DFT results

Ga2Sr3P4 (space group #15), Si dopant on a Ga site by r2SCAN with HSE06 band edges -> full width at half maximum of the emission band at room temperature for hole capture at charge 0 0.26 eV